DFT results

compound; case; theory; remark; result
Ru(0001) (clean surface); "(tert-butylimido)tris(dimethylamido)tantalum adsorbed on a full inhibitor layer of (dimethylamino)trimethylsilane (bound by SiMe3(NMe2) → SiC5H14N* + ½ H2; 1.9 per nm²), 1.57 nm² cell, gas at 10 Pa"; transition-state theory on rev-vdW-DF2//r2SCAN+rVV10; "not checked against measurements; with estimated vibrations"; log10 of the equilibrium fractional coverage by the intact molecule, ignoring reactions (250 °C) -10.4
amorphous Si₃N₄ with 4.3 NH₂ and 4.3 NH per 100 Å² of surface; "tetrakis(dimethylamido)hafnium adsorbed on a full inhibitor layer of 1,2-ethanedithiol (bound by ethanedithiol + NH2* → C2H5S2* + NH3; 3.4 per nm²), 1.16 nm² cell, gas at 10 Pa"; transition-state theory on optB88-vdW//r2SCAN+rVV10; "not checked against measurements; one patch of a glass that a learned potential made; the reference layer relaxed to a lower form; the slab has a lower form; with estimated vibrations"; log10 of the equilibrium fractional coverage by the intact molecule, ignoring reactions (250 °C) -6.4
amorphous HfO₂ with 6.7×10¹⁴ OH/cm²; "tetrakis(dimethylamido)hafnium adsorbed on a full inhibitor layer of benzoic acid (bound by PhCOOH + OH* → C7H5O2* + H2O; 5.0 per nm²), less one molecule per cell,, 1.19 nm² cell, gas at 10 Pa"; transition-state theory on optB88-vdW//r2SCAN+rVV10; "not checked against measurements; one patch of a glass that a learned potential made; with estimated vibrations"; log10 of the equilibrium fractional coverage by the intact molecule, ignoring reactions (250 °C) -6.5
Cu(111) (clean surface); "HfCl4 adsorbed on a full inhibitor layer of 1,3-diisopropylimidazol-2-ylidene (bound by IiPr → IiPr*; 1.3 per nm²), less one molecule per cell,, 1.48 nm² cell, gas at 10 Pa"; transition-state theory on optB88-vdW//r2SCAN+rVV10; "not checked against measurements; with estimated vibrations"; log10 of the equilibrium fractional coverage by the intact molecule, ignoring reactions (250 °C) -1.3
W(110) (clean surface); "H2O adsorbed on a full inhibitor layer of (diethylamino)trimethylsilane (bound by SiMe3(NEt2) → SiC7H18N* + ½ H2; 2.0 per nm²), 1.48 nm² cell, gas at 10 Pa"; transition-state theory on rev-vdW-DF2//r2SCAN+rVV10; r2SCAN+rVV10 missed its lab check on layers' densities and losses; log10 of the equilibrium fractional coverage by the intact molecule, ignoring reactions (250 °C) -9.8
TiN (100), bare; "dicobalt hexacarbonyl tert-butylacetylene adsorbed on a full inhibitor layer of butanethiol (bound by BuSH → C4H9S* + ½ H2; 5.6 per nm²), 1.78 nm² cell, gas at 10 Pa"; transition-state theory on optB88-vdW//r2SCAN+rVV10; "not checked against measurements; its electronic state is in doubt; the reference layer relaxed to a lower form; with estimated vibrations"; log10 of the equilibrium fractional coverage by the intact molecule, ignoring reactions (250 °C) -8.2
Pt(111) (clean surface); "H2O adsorbed on a full inhibitor layer of butylphosphonic acid (bound by BuPO3H2 → PC4H10O3* + ½ H2; 4.8 per nm²), 1.67 nm² cell, gas at 10 Pa"; transition-state theory on r2SCAN+rVV10; this method missed its lab check on layers' densities and losses; log10 of the equilibrium fractional coverage by the intact molecule, ignoring reactions (250 °C) -8.2
amorphous SiO₂ dried to 1.4 free OH per nm², with strained Si atoms exposed; HfCl4 adsorbed, 1.45 nm² cell, gas at 10 Pa; transition-state theory on HSE06-D3(BJ)//r2SCAN+rVV10; "not checked against measurements; one patch of a glass that a learned potential made; the slab has a lower form"; log10 of the equilibrium fractional coverage by the intact molecule, ignoring reactions (250 °C) -1.1
amorphous Al₂O₃ with 7.2×10¹⁴ OH/cm²; "MoO2Cl2 adsorbed on a full inhibitor layer of (dimethylamino)dimethyl(3,3,3-trifluoropropyl)silane (bound by SiMe2(C2H4CF3)(NMe2) + H* → SiC5H10F3* + C2H7N; 1.8 per nm²), 1.11 nm² cell, gas at 10 Pa"; transition-state theory on r2SCAN+rVV10; "not checked against measurements; one patch of a glass that a learned potential made; the slab has a lower form; with estimated vibrations"; log10 of the equilibrium fractional coverage by the intact molecule, ignoring reactions (400 °C) -10.0
disordered RuO2 layer on Ru(0001), with 3.8 OH per nm² (a model of ruthenium's native oxide), carrying the product of MoCl5 → MoCl4* + Cl*; H2 adsorbed, 1.57 nm² cell, gas at 10 Pa; transition-state theory on optB88-vdW//r2SCAN+rVV10; "not checked against measurements; a structure isn't fully relaxed; its electronic state is in doubt; one patch of a glass that a learned potential made; the precursor's own reaction is doubtful"; log10 of the equilibrium fractional coverage by the intact molecule, ignoring reactions (250 °C) -7.6
amorphous MoO3 with 4.1 OH per nm² (a model of molybdenum's native oxide); "bis(ethylcyclopentadienyl)ruthenium adsorbed on a full inhibitor layer of acetic acid (bound by AcOH + OH* → C2H3O2* + H2O; 4.1 per nm²), less one molecule per cell,, 1.46 nm² cell, gas at 10 Pa"; transition-state theory on HSE06-D3(BJ)//r2SCAN+rVV10; "not checked against measurements; a structure isn't fully relaxed; one patch of a glass that a learned potential made; the reference layer relaxed to a lower form; with estimated vibrations"; log10 of the equilibrium fractional coverage by the intact molecule, ignoring reactions (250 °C) -9.5
clean distorted cubic-phase TaN(100); "HfCl4 adsorbed on a full inhibitor layer of butylphosphonic acid (bound by BuPO3H2 → PC4H10O3* + ½ H2; 5.2 per nm²), 1.54 nm² cell, gas at 10 Pa"; transition-state theory on r2SCAN+rVV10; "not checked against measurements; includes a change in the slab's buckling; the ideal slab's distortion is peculiar to this cell; with estimated vibrations"; log10 of the equilibrium fractional coverage by the intact molecule, ignoring reactions (250 °C) -8.4
model native oxide of W: a-WO₃, 4.1 OH nm⁻²; "HfCl4 adsorbed on a full inhibitor layer of trimethoxy(propyl)silane (bound by Si(nPr)(OMe)3 + H* → SiC5H13O2* + CH4O; 2.0 per nm²), less one molecule per cell,, 1.46 nm² cell, gas at 10 Pa"; transition-state theory on ωB97M-V//r2SCAN+rVV10; "not checked against measurements; one patch of a glass that a learned potential made; with estimated vibrations"; log10 of the equilibrium fractional coverage by the intact molecule, ignoring reactions (250 °C) 0.0
bare Co(0001); "tricarbonyl(trimethylenemethane)ruthenium adsorbed on a full inhibitor layer of butanal (bound by butanal → C4H7O* + ½ H2; 6.1 per nm²), 1.47 nm² cell, gas at 10 Pa"; transition-state theory on r2SCAN+rVV10; "not checked against measurements; with estimated vibrations"; log10 of the equilibrium fractional coverage by the intact molecule, ignoring reactions (250 °C) -10.9
Mo(110) (clean surface); "(cyclopentadienyl)indium adsorbed on a full inhibitor layer of (dimethylamino)trimethylsilane (bound by SiMe3(NMe2) → SiC5H14N* + ½ H2; 2.0 per nm²), less one molecule per cell,, 1.54 nm² cell, gas at 10 Pa"; transition-state theory on r2SCAN+rVV10; "not checked against measurements; with estimated vibrations"; log10 of the equilibrium fractional coverage by the intact molecule, ignoring reactions (250 °C) 0.0
hydroxylated w-ZnO(0001) with 5.6 bridging OH nm⁻²; "tetrakis(dimethylamido)hafnium adsorbed on a full inhibitor layer of (dimethylamino)trimethylsilane (bound by SiMe3(NMe2) + H* → SiC3H9* + C2H7N; 2.8 per nm²), less one molecule per cell,, 1.44 nm² cell, gas at 10 Pa"; transition-state theory on optB88-vdW//r2SCAN+rVV10; "not checked against measurements; the polar slab has an unscreened field; with estimated vibrations"; log10 of the equilibrium fractional coverage by the intact molecule, ignoring reactions (250 °C) -3.6
amorphous InGaZnO₄ with 6.9×10¹⁴ OH/cm²; methoxo(methyl)bis(methylcyclopentadienyl)hafnium adsorbed, 1.16 nm² cell, gas at 10 Pa; transition-state theory on rev-vdW-DF2//r2SCAN+rVV10; "not checked against measurements; one patch of a glass that a learned potential made; the slab has a lower form"; log10 of the equilibrium fractional coverage by the intact molecule, ignoring reactions (250 °C) -6.4
OH-terminated wz-CoO(0001), 5.7 bridge-bonded OH per nm², a model for cobalt's native oxide; "MoO2Cl2 adsorbed on a full inhibitor layer of aniline (bound by aniline + OH* → C6H6N* + H2O; 3.6 per nm²), less one molecule per cell,, 1.40 nm² cell, gas at 10 Pa"; transition-state theory on rev-vdW-DF2//r2SCAN+rVV10; "not checked against measurements; this method nearly closes the oxide's gap; with estimated vibrations"; log10 of the equilibrium fractional coverage by the intact molecule, ignoring reactions (400 °C) -0.1